Calculated properties

ScB2 in contact with ZnO(10-10); r2SCAN with HSE06 band edges (remark: this method failed its lab check); Schottky barrier Φn: -0.47 eV; Schottky barrier Φp: 2.97 eV
CuAu3(110) [Pm-3m]/AlInN2(100) [Pmc21] [wurtzite (11-20)] stack; r2SCAN+rVV10 with HSE06 band edges (remark: this method failed a lab check: a barrier's change between two metals on one substrate); Schottky barrier Φn: 1.14 eV; Schottky barrier Φp: 1.37 eV
Mo(111) contact to SnS monolayer; r2SCAN+rVV10 with HSE06 band edges (remark: the sheet didn't stay whole; this method failed a lab check: a barrier's change between two contacts, against spectra); Schottky barrier Φn: 0.638 eV; Schottky barrier Φp: 1.50 eV
Au2Pb in contact with SiGe(001); r2SCAN with HSE06 band edges (remark: this method failed its lab check); Schottky barrier Φn: 0.75 eV; Schottky barrier Φp: 0.28 eV
Be in contact with InGaP2(110); r2SCAN with HSE06 band edges (remark: this method failed a lab check: a barrier's change between two contacts on one III–V crystal; this method failed a lab check: a barrier's change between two nitrides or other such compounds on Si or Ge); Schottky barrier Φn: 0.60 eV; Schottky barrier Φp: 1.13 eV
HfN in contact with AlN(0001); r2SCAN with HSE06 band edges (remark: this method failed its lab check); Schottky barrier Φn: 3.06 eV; Schottky barrier Φp: 2.54 eV
InBi in contact with AlGaN2(0001); r2SCAN with HSE06 band edges (remark: this method failed its lab check); Schottky barrier Φn: 1.51 eV; Schottky barrier Φp: 2.68 eV
RuAl(110) [Pm-3m]/AlAs(110) [F-43m] stack; r2SCAN+rVV10 with HSE06 band edges (remark: this method failed a lab check: a barrier's change between two metals on one substrate); Schottky barrier Φn: 0.79 eV; Schottky barrier Φp: 1.19 eV
CoAl in contact with CdZnTe2(110); r2SCAN with HSE06 band edges (remark: this method failed a lab check: a barrier's change between two contacts on one III–V crystal; this method failed a lab check: a barrier's change between two nitrides or other such compounds on Si or Ge); Schottky barrier Φn: 0.61 eV; Schottky barrier Φp: 0.87 eV
amorphous La0.7B0.3O1.09N0.27 on 4H-SiC; r2SCAN with hybrid band edges (remark: a learned potential made the glass; this method failed a lab check: barrier for electrons); Ec(La0.7B0.3O1.09N0.27) - Ec(4H-SiC): 0.29 eV
Co(0001)/ZrO2(−111) (baddeleyite structure) interface; r2SCAN+rVV10 with HSE06 band edges; Schottky barrier Φn: 1.58 eV
NiSi2 on Si(110), with segregated Er; r2SCAN with HSE06 band edges (remark: this method failed its lab check; 4f levels left out); Schottky barrier Φn: 0.25 eV; Schottky barrier Φp: 0.87 eV